crystal	method	E_rel (start = 0) [eV]
Si: silicon with 1 B, 1 O and 1 H added, and 2 Si removed, structure 8b0e64	PBEsol	-0.48